DFT results

Formula  Symmetry  System  Functional  avg. transverse strain ε_T [%]
NbTaN  P4/nmm, tetragonal  -0.8% uniaxial strain along [110]  GGA-PBEsol  0.229